DFT results

formula & space group & system & theory & remark & magnetic moment [Bohr magnetons per atom] & lab value \\
\hline
BaSrCaFeO5 & #44 & - & PBEsol+SOC & doubtful & 0.30 & - \\
NiRhF6 & #148 & - & r2SCAN+rVV10 & - & 0.38 & - \\
MgTiNi2 & #225 & constrained to the MgZrNi2 lattice & DFT-PBEsol & - & 0.00 & - \\
Nd3InN & #221 & - & DFT-HSE06 & doubtful: the cells may be in different spin or electronic states, so their differences needn't come from the stated change & 2.22 & - \\
V2TiWS8 & #25 & - & DFT-r2SCAN & - & 0.14 & - \\
Fe3Si & Fm-3m & -2.4% uniaxial strain along [110] & rMS-RPBEl & - & 1.29 & unstrained Fe3Si (D0_3 (AlFe3 type), Fm-3m): saturation moment per atom 1.21 μB (6.5 K) \\
TaAgCo4 & #216 & - & DFT-HSE06 & - & 1.09 & - \\
FeCoNi2 & #123 & (001) plane strained biaxially by +1% & DFT-r2SCAN & - & 1.50 & - \\
MnCuGa & #194 & (11-20) plane strained biaxially by +0.8% & DFT-r2SCAN & - & 1.21 & - \\
CsVTe2 & C2/c & - & vdW-DF-cx & - & 0.50 & - \\
VSnS2Se2 & #6 & under 6 GPa pressure & r2SCAN+D3(BJ) & - & 0.19 & - \\
SnVAsO6 & P312 & - & PBEsol+SOC & not the ground state & 0.21 & - \\
NiPtF6 & #148 & - & TASK & - & 0.25 & saturation moment per atom 0.136 μB (LiSbF6 type, 4.2 K, magnetization vs 1/H) \\
FeGa2Te4 & #111 & under uniaxial strain of -1.2% in the [001] direction & TM & not the ground state & 0.57 & - \\
Gd2MnFe2 & #71 & under 5 GPa pressure & PBEsol+SOC & - & 2.62 & - \\
MnAlIn & #74 & - & HSE03 & not the ground state & 1.16 & - \\
TaRuCoMg & F-43m & on the lattice of TaRuCoZn & r2SCAN+rVV10 & - & 0.00 & - \\
TiAuAg2 & #139 & constrained to the ScAuAg2 lattice & rSCAN & - & 0.32 & - \\
L12 Ni3Fe & Pm-3m & +1.2% biaxial strain in the (001) plane & DFT-PBEsol & - & 1.18 & unstrained Fe0.25Ni0.75 (Pm-3m): saturation moment per atom 1.22 μB (single crystal, 300 K, atomically ordered, volume magnetization) \\
Pb2CoZnO2Se2 & #156 & - & DFT-PBEsol & not the ground state & 0.35 & - \\
FeNbF6 & #225 & +1% biaxial strain parallel to (001), zero out-of-plane strain & DFT (LDA) & - & 0.38 & - \\
CsAuMnTe2 & Cmme & - & LMBJ & not the ground state & 1.00 & - \\
MnNi5 & #65 & shear strain of +3.38% between the [100] and [010] directions & HISS & - & 1.54 & - \\
Ca4Fe & Pm-3m & - & DFT-r2SCAN & - & 0.49 & - \\
FeB & Cmcm & - & WC & - & 0.73 & FeB (Pnma): saturation moment per atom 0.56 μB (extrapolated to 0 K) \\
VPt & #221 & constrained to the VRu lattice & OFR2 & - & 0.97 & - \\
MoNi2 & Fd-3m & on the lattice of NbNi2 & WC & - & 0.00 & - \\
IrPt2Ni & #47 & - & MN15-L & - & 0.04 & - \\
VAu & P4/nmm & on the lattice of TiAu & TM & - & 0.43 & - \\
RhCo4 & #87 & - & BEEF-vdW & - & 1.55 & - \\
PbNi2Sn2O7 & #139 & - & DFT (LDA) & not the ground state & 0.30 & - \\
Li3CeBi2 & #164 & (10-10) plane strained biaxially by -0.75% & DFT-r2SCAN & - & 0.17 & - \\